DFT results

We ran r2SCAN on HSE06 geometries on the Y_{Si} defect in alpha-quartz SiO2 (charge +1, spin 1, about C1 symmetry, nucleus: O with 2 Si at 1.61 Å, 2.6 Å from the atom with the most spin) (remark: a lower, rearranged state exists) and found that its ¹⁷O NQCC is -5.11 MHz and its N↑ − N↓ in the atom's Voronoi cell is 0.027 electrons.